DFT results

Crystal  Symmetry  Functional  Shear modulus (Hill average) [GPa]  Young's modulus (Hill average) [GPa]  Poisson's ratio (Hill average)
Sr₂InAl₇  C222, no. 21  PBEsol  28.36  72.64  0.281